{"formula": "pristine Co(0001) compared to a-SiO2 with a surface OH density of 4.1 per nm²", "case": "initial uptake of tricarbonyl(trimethylenemethane)ruthenium after the inhibitor 3-hexyne (100 Pa; a layer with a one-molecule gap in each cell wherever it stays), precursor pressure at the surface 10 Pa", "xc": "transition-state theory on optB88-vdW//r2SCAN+rVV10 (no better than guessing on published processes)", "remark": "r2SCAN+rVV10 missed its lab check on sticking probabilities; first steps on ideal surfaces, not a film's selectivity; one patch of a glass that a learned potential made; the limits are for a further step that takes 1 s or no time; the reference surface relaxed to a lower form; the slab has a lower form; this approach missed its lab check on selectivity; uptake on Co(0001) is rough", "lower bound on log10 of the ratio of uptake rates, Co(0001) to SiO2, at 250 °C": 0.0, "lower bound on log10 of the ratio of uptake rates, Co(0001) to SiO2, at 350 °C": 0.1, "orders of magnitude by which uptake on Co(0001) is faster than on SiO2 at 250 °C, upper limit": 2.3, "orders of magnitude by which uptake on Co(0001) is faster than on SiO2 at 350 °C, upper limit": 4.0}